unsupported (100) nanosheet comprising 2 cationic layers of orthorhombic Pbcn-Hf0.5Zr0.5O2, indices in the a, b, c = 4.9, 5.7, 5.2 Å setting, Hf/Zr alternating plane by plane, adsorbate-free | r2SCAN+rVV10 (remark: not checked against measurements; the film left that phase as it relaxed, and what it became depends on the search) | interlayer spacing between cation layers 1 and 2 (numbered from the surface, averaged over both faces): 2.705 Å
wurtzite AlN doped with 8.33% B on the cation sites, (0001) film, equibiaxial strain +3%, one SQS realization, cell contents Al44B4N48 | DFT (PBEsol) (remark: not checked against measurements) | static dielectric constant perpendicular to c at fixed strain: 9.38 | ε33^S (static): 10.89
the gas-phase abstraction TiCl4 + SiCl3 → TiCl3 + SiCl4 | ωB97X-D3(BJ) | doublet TS entropy relative to isolated reactants (T = 298 K, p = 1 bar): -172.1 J/(mol K) | change in zero-point energy on going from the free reactants to the doublet transition state: 2.5 kJ/mol
adsorbed NH3 + adsorbed Cl → adsorbed NH2 + adsorbed HCl on Al-terminated RuAl(100) | RPBE//rev-vdW-DF2 (remark: a lower minimum lies just before the saddle) | activation energy relative to the separately adsorbed reactants: 1.69 eV